Computed values

r2SCAN meta-GGA run on NpTh4S10 in I4/m, no. 87 finished: electron density-of-states effective mass = 17 m_0, conduction band effective density of states Nc at 300 K = 1.8e+21 per cm³, energy offset of the next same-spin conduction band = 0.00 eV, mh* = 1.9 m_0, density of states effective mass of holes = 6.3 m_0, valence band effective density of states Nv at 300 K = 4e+20 per cm³
r2SCAN+rVV10 run on ZrTeS in Pm, no. 6 finished: Zr 4d PDOS per atom integrated over occupied states = 2.9, Te 5s PDOS per atom integrated over occupied states = 1.8, Te 5s-band center vs. EF (occupied states) = -11.06 eV, Te 5p PDOS per atom integrated over occupied states = 4.2, Te 5p-band center vs. EF (occupied states) = -2.61 eV, S 3p PDOS per atom integrated over occupied states = 4.6
r2SCAN meta-GGA run on IrBiCa2O8 in Cmmm, no. 65 finished: energy above the ground-state hull = 89 meV/atom, cohesive energy = 4.61 eV/atom, volumetric mass density = 6.06 g/cm³, formation enthalpy with spin-orbit coupling = -1.558 eV/atom
r2SCAN meta-GGA run on AlMoSb in I4mm, no. 107 finished: density of states at the Fermi level = 0.094 per eV per atom
r2SCAN meta-GGA run on AlFe2 in I4_1/amd, no. 141 finished: saturation magnetic polarisation Js = 1.55 T, electron spin polarisation at εF = -26 %
r2SCAN meta-GGA run on SrIrPdAl2 in P4/nmm finished: plasma energy = 4.49 eV, square root of the mean-square Fermi velocity = 5.65 ×10⁵ m/s, product of electrical resistivity ρ and carrier mean free path λ = 14.5 ×10⁻¹⁶ Ω m², plasma frequency along the direction where it is lowest = 3.61 eV, maximum plasma frequency = 4.87 eV, resistivity–mean free path product along the best axis = 12.2 ×10⁻¹⁶ Ω m²
r2SCAN meta-GGA run on Pd12Ga3Al in P4/mmm finished: Pd 4d PDOS per atom integrated over occupied states = 9.3, Pd 4d-band center vs. EF (occupied states) = -2.75 eV, Ga 4s PDOS per atom integrated over occupied states = 1.2, Ga 4s-band center vs. EF (occupied states) = -6.44 eV, Ga 4p PDOS per atom integrated over occupied states = 1.9, Ga 4p-band center vs. EF (occupied states) = -3.84 eV
r2SCAN meta-GGA run on Bi2Pd9Mn in P4/mmm, no. 123 finished: bulk modulus B0 = 148 GPa
r2SCAN meta-GGA run on AlCu3Pt12 in P4/mmm, no. 123 finished: Pt 5d PDOS per atom integrated over occupied states = 9.0, Pt 5d-band center vs. EF (occupied states) = -3.51 eV, Cu 3d PDOS per atom integrated over occupied states = 9.7, Cu 3d-band center vs. EF (occupied states) = -2.36 eV, Al 3p PDOS per atom integrated over occupied states = 2.1, Al 3p-band center vs. EF (occupied states) = -5.17 eV
r2SCAN+U+rVV10 run on MnTl2NaBr6 in P-1, no. 2 finished: energy above the ground-state hull = 76 meV/atom, volumetric mass density = 5.39 g/cm³, formation enthalpy with spin-orbit coupling = -1.040 eV/atom
r2SCAN meta-GGA run on Zn2Au8Cu in C2/m, no. 12 finished: volume-normalised absorption cross-section of a small spherical particle in water over 400–700 nm = 29 μm²/μm³, volume-normalised absorption cross-section of a small spherical particle in water over 700–1350 nm = 1.3 μm²/μm³
r2SCAN meta-GGA run on Al2AuHf6 in P-62m, no. 189 finished: Fermi-level density of states g(EF) in the presence of SOC = 0.66 per eV per atom
r2SCAN meta-GGA run on Sn3GaSc5 in P6_3/mcm, no. 193 finished: Sn 5s PDOS per atom integrated over occupied states = 1.4, Sn 5s-band center vs. EF (occupied states) = -7.60 eV, Sn 5p PDOS per atom integrated over occupied states = 3.2, Sn 5p-band center vs. EF (occupied states) = -2.37 eV
r2SCAN meta-GGA run on Ni4Ti2HfAs4 in Pm, no. 6 finished: EFG Vzz (Hf) = -8.92 ×10²¹ V/m², asymmetry parameter of the electric field gradient at Hf = 0.06, size of the Hf NMR quadrupolar coupling CQ = 727 MHz, highest ν_NQR(Hf) = 156 MHz
r2SCAN meta-GGA run on Co2YGe2 in I4/mmm, no. 139 finished: largest magnetic moment from the spin density integrated over an atomic sphere = 0.92 Bohr magnetons
r2SCAN meta-GGA run on Cu2La3Ca in Pmc2_1, no. 26 finished: reflection dip wavelength λ_dip = 410 nm, reflectance at the local minimum of the reflection spectrum = 41 %
r2SCAN meta-GGA run on NiCo6Y12 in Im-3, no. 204 finished: dNN(Co–Co) = 2.16 Å, Y–Co nearest-neighbor distance = 2.72 Å, Y–Ni nearest-neighbor distance = 3.41 Å
r2SCAN + SOC run on ordered Rb0.5K1.5CuP in Pm, no. 6 finished: spin splitting ΔEVB = 0.00 meV, spin splitting of the conduction band = 0.00 meV
r2SCAN shifted to the HSE06 gap run on NaPbInF6 in P42nm finished: RI at 589 nm (polarization ⊥ c) = 1.56, index of refraction for c-polarized light (589 nm) = 1.59
r2SCAN+rVV10 run on Au4Ba2GeSb3 in P-4m2, no. 115 finished: volumetric mass density = 9.83 g/cm³
r2SCAN shifted to the HSE06 gap run on CuSmS2 in P2_1/c, no. 14 (remark: 4f levels left out) finished: calculated absorption onset relative to the band gap = 0.06 eV, lowest photon energy with direct absorption coefficient α_dir ≥ 10 μm⁻¹ = 2.83 eV, absorption coefficient at 589 nm from direct transitions = 0.27 per μm, ideal PCE at 0.5 μm absorber thickness (direct transitions only) = 18.6 %
r2SCAN meta-GGA run on Pt6Rh5Ni in Immm, no. 71 finished: size of the spin moment per nickel atom with spin-orbit interaction included = 1.03 Bohr magnetons, size of the spin moment per platinum atom with spin-orbit interaction included = 0.26 Bohr magnetons, net spin moment μS from a spin-orbit calculation = 4.89 μB per formula unit
r2SCAN meta-GGA run on ordered Mg1.5Zn4.5Ag in Immm, no. 71 finished: dNN(Zn–Zn) = 2.50 Å, Ag–Zn nearest-neighbor distance = 2.68 Å, Mg–Zn nearest-neighbor distance = 2.82 Å
r2SCAN meta-GGA run on Sn3NiCe in Cmmm, no. 65, 119Sn Mössbauer spectroscopy finished: mean isomer shift δ with respect to CaSnO3 or SnO2 = 1.88 mm/s
r2SCAN meta-GGA run on ordered TiFeRhIn0.5Ga0.5 in P-4m2, no. 115 finished: average interband dielectric loss factor ε″ over the 800–2500 nm band = 36
r2SCAN+rVV10 run on C18H4N2O4 in P2_1/c, no. 14 finished: electron density-of-states effective mass = 5.0 m_0, conduction band effective density of states Nc at 300 K = 2.8e+20 per cm³, energy separation between the two lowest conduction bands = 0.00 eV, mh* = 8.2 m_0, density of states effective mass of holes = 11 m_0, valence band effective density of states Nv at 300 K = 9.6e+20 per cm³
r2SCAN meta-GGA run on Gd3AsS5Cl2 in Cc, no. 9 finished: Gd 5d PDOS per atom integrated over occupied states = 1.7, Gd 4f PDOS per atom integrated over occupied states = 7.1, occupied Gd 4f band centre relative to the VBM = -4.37 eV, As 4s PDOS per atom integrated over occupied states = 1.7, occupied As 4s band centre relative to the VBM = -10.28 eV, As 4p PDOS per atom integrated over occupied states = 2.7
r2SCAN+U run on TiTa2O6 in P42/mnm finished: average spin moment per Ti atom including induced moments = 2 Bohr magnetons
r2SCAN+U run on PtCoSbO6 in P4_2nm, no. 102 finished: size of the spin moment per cobalt atom with spin-orbit interaction included = 3.01 Bohr magnetons
r2SCAN meta-GGA run on WV12Si3 in Pmmm, no. 47 finished: Fermi-level DOS projected onto V 3d orbitals (per eV per V atom) = 1.07, Fermi-level DOS projected onto W 5d orbitals (per eV per W atom) = 0.21, Fermi-level DOS projected onto Si 3p orbitals (per eV per Si atom) = 0.12
r2SCAN meta-GGA run on GdNaRb2F6 in Fm-3m, no. 225 finished: Rb 4p PDOS per atom integrated over occupied states = 6.0, occupied Rb 4p band centre relative to the VBM = -7.90 eV, Gd 5d PDOS per atom integrated over occupied states = 1.1, occupied Gd 5d band centre relative to the VBM = -2.15 eV, Gd 4f PDOS per atom integrated over occupied states = 7.1, occupied Gd 4f band centre relative to the VBM = -0.63 eV
r2SCAN meta-GGA run on hcp Tc finished: G-modulus = 131 GPa, Young's modulus (Y) = 346 GPa, Poisson ratio = 0.32, volumetric mass density = 11.4 g/cm³, bulk modulus = 319 GPa, elastic anisotropy index Aᵁ = 0.19 [experimental value: shear modulus = 123 GPa (hcp, polycrystal, 298 K), Young's modulus = 318 GPa (hcp, polycrystal, 298 K), Poisson's ratio = 0.31 (hcp), density = 11.5 g/cm³ (at STP), bulk modulus = 278 GPa (hcp, polycrystal, 298 K)]